Simulation summary

BeHgCdTe3 (Imm2), cell parameters taken from BeHgZnTe3 by revPBE0 => lowest zone-center optical phonon frequency (negative if imaginary) 21.95 cm^-1
L12 Fe3Ga, under biaxial strain of +2% in the (001) plane by GGA-PBEsol => lowest zone-center optical phonon frequency (negative if imaginary) 180.1 cm^-1
Ga2S2Se (Cc), under biaxial strain of -2% in the (001) plane by r²SCAN => lowest zone-center optical phonon frequency (negative if imaginary) 65.17 cm^-1
Sn4MgS5 (R-3m), cell parameters taken from Pb4MgS5 by r²SCAN => lowest zone-center optical phonon frequency (negative if imaginary) -88.10 cm^-1
ordered In0.25Al0.75P0.5Sb0.5 (P-4m2) by r²SCAN => lowest zone-center optical phonon frequency (negative if imaginary) 61.77 cm^-1
Ca2AuCu (Fm-3m) by AM05 => lowest zone-center optical phonon frequency (negative if imaginary) 55.87 cm^-1
ScInGaN3 (P3m1) by MACE-MPA-0 (machine-learned potential) => lowest zone-center optical phonon frequency (negative if imaginary) 86.21 cm^-1
Ca2InNi2 (Immm) by PET-OMat-S (machine-learned potential) => lowest zone-center optical phonon frequency (negative if imaginary) 104.0 cm^-1
ZnSbP (I212121), on the lattice of ZnAsP by MACE-MPA-0 (machine-learned potential) => lowest zone-center optical phonon frequency (negative if imaginary) 43.59 cm^-1
Cd5ZnS4Te2 (P3m1) by r²SCAN => lowest zone-center optical phonon frequency (negative if imaginary) 19.27 cm^-1
MgCoGa (I4mm) by r²SCAN => lowest zone-center optical phonon frequency (negative if imaginary) 179.6 cm^-1
SiSSe (Ima2), under biaxial strain of +1% in the (010) plane by r²SCAN+D3(BJ) => lowest zone-center optical phonon frequency (negative if imaginary) 62.54 cm^-1